With PBEsol ΔSCF on r2SCAN+rVV10 geometries, we obtain for a surface Ir atom (bonded to 9 Ir, and to O of the adsorbate; level with the adsorbate-free surface's top heavy atom; one of 2 alike) beside intact adsorbed hexafluoroacetylacetone (enol) on bare Ir(111) surface (adsorbed at a surface density of 0.98 × 10¹⁴ per cm²) (remark: its lab check passed, but had no case like this) an Ir 4f7/2 core-level binding energy (CLBE, Fermi-level reference, aligned to one measured peak) of 60.47 eV and an Ir 4f7/2 relative binding energy (substrate line set to zero) of -0.34 eV.